Calculated properties

crystal & space group & system & theory & result \\
\hline
PbTe & Fm-3m & on the lattice of CaTe & DFT (PBEsol) & avg. NN distance rNN 3.146 Å; average Pb-site bond length (6 nearest neighbors) 3.146 Å \\
GaAlN2 & P4/mmm & under biaxial strain of +2.4% in the (001) plane, other dimensions fixed & DFT (PBEsol) & avg. NN distance rNN 2.071 Å; min. Ga–1NN distance 2.071 Å; longest center-to-vertex distance in the Ga coordination polyhedron 2.119 Å \\
rock-salt CaS & Fm-3m & +2% uniaxial strain along [001], other dimensions held & DFT (PBEsol) & avg. NN distance rNN 2.816 Å; min. Ca–1NN distance 2.816 Å; longest center-to-vertex distance in the Ca coordination polyhedron 2.872 Å \\
L12 PtCu3 & - & under biaxial strain of +1.5% in the (111) plane, other dimensions fixed & DFT (PBEsol) & avg. NN distance rNN 2.606 Å; min. Cu–1NN distance 2.606 Å; longest center-to-vertex distance in the Cu coordination polyhedron 2.632 Å \\
Hf3MoN4 & P-6m2 & lattice fixed to that of Nb3MoN4 & DFT (PBEsol) & avg. NN distance rNN 2.161 Å; average Hf-site bond length (6 nearest neighbors) 2.200 Å \\
AlB2N2P & P3m1 & +1.5% biaxial strain in the (0001) plane, other dimensions held & DFT (r2SCAN) & avg. NN distance rNN 1.662 Å; min. N–1NN distance 1.521 Å; longest center-to-vertex distance in the N coordination polyhedron 1.575 Å \\
ScAlN2 & P-4m2 & on the lattice of GaAlN2 & DFT (PBEsol) & avg. NN distance rNN 1.890 Å; average Sc-site bond length (4 nearest neighbors) 1.994 Å \\
VZrTiN3 & I4mm & lattice fixed to that of HfZrTiN3 & DFT (PBEsol) & avg. NN distance rNN 2.096 Å; average V-site bond length (6 nearest neighbors) 2.214 Å \\